{"compound": "hydroxylated α-cristobalite SiO2(101) (single silanols, 4.9 OH/nm²)", "system": "reaction O-InMe2* + glycol → O-InMe(OCH2CH2OH)* + CH4 (co-reactant's ligand exchange; following O-H* + InMe3 → O-InMe2* + CH4; the grafted In is bonded to one O and one OH of the surface), 1.63 nm² cell", "method": "r2SCAN+rVV10", "length of the new In-O bond in the product [Å]": 2.07, "length of the new H-O bond in the product [Å]": 1.02}
{"compound": "2H-AlN", "system": "complex of beryllium at the aluminum position and a vacancy on the aluminum sublattice, charge -1, spin 3/2, about Cs symmetry", "method": "r2SCAN on HSE06 geometries", "remark": "a state with opposed spins is lower; the ground state is unsure", "net spin on all the Al atoms [electrons]": 0.01, "net spin on all the Be atoms [electrons]": -0.01, "net spin on all the N atoms [electrons]": 3.00}
{"compound": "CH2CCHC on the (111) surface of iridium precovered with 3.9 oxygen atoms per nm²", "system": "1.03 nm² cell", "method": "RPBE//rev-vdW-DF2", "remark": "the same calculation in rev-vdW-DF2 missed its lab check on clean surfaces", "change in adsorption energy from the clean surface (positive if weaker) [eV]": 0.49}
{"compound": "clean Pd(111)", "system": "ordered monolayer of the carboxylic acid C7H6O2 (R-COOH → RCOO* + ½ H2, R = phenyl), 5.09 molecules per nm², 2 per cell", "method": "rev-vdW-DF2", "remark": "not checked against measurements; r2SCAN+rVV10's magnetism here may be an artefact; without spin, though the layer may be magnetic", "reaction energy per molecule (from the uncoated surface and the gas, negative if favourable) [eV]": -0.65, "reaction energy per area (from the uncoated surface and the gas, negative if favourable) [eV/nm²]": -3.3}
{"compound": "amorphous indium zinc oxide with an atomic In:Zn ratio of 1:5", "system": "Zn atom (bonded to 4 O; 3.54 Å from the defect) at an O vacancy (charge +2; the missing O was bonded to 2 In and 2 Zn; nearest metals In at 2.4 Å, In at 2.5 Å, Zn at 2.6 Å, Zn at 2.6 Å and Zn at 3.4 Å)", "method": "LAK on r2SCAN geometries", "remark": "such values missed their lab check; a learned potential made the glass", "quadrupole coupling C_Q of ⁶⁷Zn [MHz]": -16.5}
{"compound": "ZnGaInO4", "space_group": "P2/m, No. 10", "system": "complex of a vacancy on the oxygen sublattice and a vacancy on the oxygen sublattice, Ga and Zn ordered in rows, charge +1, spin 1/2, on the O site with 3 In and 1 Zn at a mean 2.12 Å and the O site with 3 In and 1 Zn at a mean 2.12 Å, about C2h symmetry, nucleus: O with 1 Zn at 1.98 Å and 3 In at 2.15 to 2.17 Å, 3.91 Å from the atom with the most spin, mean of 4 alike", "method": "r2SCAN on HSE06 geometries", "remark": "this charge is never the stable one; the sign means little, as η is near 1", "quadrupole coupling eQVzz/h of ¹⁷O [MHz]": 1.03}
{"compound": "elementary step Al(CH3CH(CH2)CH3)3* + RuCl4* → Al(CH3CH(CH2)CH3)3Cl* + RuCl3* on RuAl(110) with mixed Al/Ru termination", "method": "RPBE//rev-vdW-DF2", "remark": "only an estimate, as no saddle converged; further bonds break past the saddle", "activation barrier from the separately adsorbed reactants [eV]": 1.64}
{"compound": "Si(100)-(2×1):Cl with Cl–Si–Si–Cl dimers", "system": "Ta atom (in F5Ta; bonded to 5 F, and to Cl of the surface) of reacted TaF5 (turned into ClF5Ta (with Cl from the slab, on Si)), coverage 0.85 per nm²", "method": "HSE06 ΔSCF on r2SCAN+rVV10 geometries", "remark": "not checked against measurements; other products may be lower; less sure, as electrons probably drifted into a level that the hole pulls down; less sure for a transition metal in a compound", "core-level Ta 4f7/2 binding-energy shift (relative to Ta bonded to 5 F in gaseous TaF5) [eV]": -2.52}
{"compound": "the gas-phase protolysis TaH2Br3 + H2 → TaH3Br2 + HBr", "method": "ωB97X-D3(BJ)", "Ta-Br distance (reacting bond in the first reactant) [Å]": 2.41, "Ta-Br Mayer bond order (reacting bond in the first reactant)": 1.18, "Hirshfeld charge on the Ta in the first reactant [e]": 0.48, "H-H distance (reacting bond in the second reactant) [Å]": 0.76, "H-H Mayer bond order (reacting bond in the second reactant)": 1.00}
{"compound": "clean (0001) surface of β-Si3N4", "system": "C atom (in C6H17N2Si; bonded to 3 H and N; C-N 1.49 Å) of reacted SiMe2(NMe2)2 (split into C6H17N2Si (on N and Si) and H (on N)), coverage 0.67 per nm²", "method": "r2SCAN+rVV10", "remark": "the surface is metastable, as it has a lower form; other products may be lower", "bond length C-H [Å]": 1.09, "height above the adsorbate-free surface's top heavy atom [Å]": 1.9}
{"compound": "bare RuO2(110)", "system": "ordered monolayer of the thiol C4H10S (R-SH → RS* + H*, R = butyl, H* on a surface anion), 3.4 molecules per nm², 2 per cell", "method": "r2SCAN+rVV10 on rev-vdW-DF2 geometries", "remark": "this kind of calculation missed its lab check; r2SCAN+rVV10's magnetism here may be an artefact; such changes were mostly too negative; without spin, though the layer may be magnetic", "change in work function on coating [eV]": -0.75}
{"compound": "anatase TiO2", "space_group": "I41/amd", "system": "Ni on Ti's site, net spin 1 μB at charge -1 and 2 μB at charge -2", "method": "DD-r2SCAN", "remark": "such values missed their lab check", "vertical emission energy if radiative (electron capture at charge -1) [eV]": 1.13}